Simulation summary

Task: estimate the r²SCAN result for Sc3GeN2 [P63/mmc, No. 194] (remark: without scattering by electrons; metallic, and in good metals electrons carry most of the heat; the lattice part leaves out scattering by electrons, so may be too high).
Answer: κe (Wiedemann–Franz, 300 K) 22.00 W/m-K, lattice thermal conductivity along the a axis at 300 K from the Boltzmann transport equation with r2SCAN 8.86 W/m-K, lattice contribution to the thermal conductivity along b at 300 K (Boltzmann transport, r2SCAN meta-GGA) 8.86 W/m-K, lattice thermal conductivity κL in the c direction at 300 K from the phonon BTE with the r2SCAN functional 5.98 W/m-K, average lattice thermal conductivity κL at 300 K without isotope scattering (Boltzmann transport equation, r2SCAN) 8.08 W/m-K and r2SCAN Boltzmann-transport lattice thermal conductivity κl along the best-conducting direction at 300 K 8.86 W/m-K

Q: What does r2SCAN+rVV10 give for CuGeAsTe [R3m, No. 160] (remark: without scattering by electrons; metallic, and in good metals electrons carry most of the heat; the lattice part leaves out scattering by electrons, so may be too high)?
A: The electronic thermal conductivity at 300 K from the Wiedemann–Franz law (r2SCAN) is 15.00 W/m-K, the lattice thermal conductivity along the a axis at 300 K from the Boltzmann transport equation with r2SCAN is 13.31 W/m-K, the lattice contribution to the thermal conductivity along b at 300 K (Boltzmann transport, r2SCAN meta-GGA) is 13.31 W/m-K, the lattice thermal conductivity κL in the c direction at 300 K from the phonon BTE with the r2SCAN functional is 12.71 W/m-K, the average lattice thermal conductivity κL at 300 K without isotope scattering (Boltzmann transport equation, r2SCAN) is 13.48 W/m-K and the r2SCAN Boltzmann-transport lattice thermal conductivity κl along the best-conducting direction at 300 K is 13.31 W/m-K.

Q: What does Boltzmann equation in the hybrid HSE06 give for Nb3N2 [R-3c] (remark: without scattering by electrons; metallic, and in good metals electrons carry most of the heat; the lattice part leaves out scattering by electrons, so may be too high)?
A: The electronic thermal conductivity at 300 K from the Wiedemann–Franz law (r2SCAN) is 16.00 W/m-K, the ratio of κL along the most conductive direction to that along the least conductive at 300 K (Boltzmann transport, HSE06) is 1.03, the phonon thermal conductivity κph in the direction where it is lowest, from the Boltzmann equation with HSE06 at 300 K is 65.01 W/m-K and the orientation-averaged phonon thermal conductivity at 300 K calculated with the HSE06 hybrid functional is 66.2 W/m-K.

Q: What does Boltzmann equation in the hybrid HSE06 give for Hf2AlN MAX phase (remark: without scattering by electrons; metallic, and in good metals electrons carry most of the heat; the lattice part leaves out scattering by electrons, so may be too high)?
A: The electronic thermal conductivity at 300 K from the Wiedemann–Franz law (r2SCAN) is 40.00 W/m-K, the ratio of κL along the most conductive direction to that along the least conductive at 300 K (Boltzmann transport, HSE06) is 1.98, the phonon thermal conductivity κph in the direction where it is lowest, from the Boltzmann equation with HSE06 at 300 K is 16.64 W/m-K, the average lattice thermal conductivity at 300 K from the Boltzmann transport equation (HSE06) is 27.49 W/m-K and the orientation-averaged phonon thermal conductivity at 300 K for a crystallite size of 20 nm, calculated with the HSE06 hybrid functional is 6.28 W/m-K.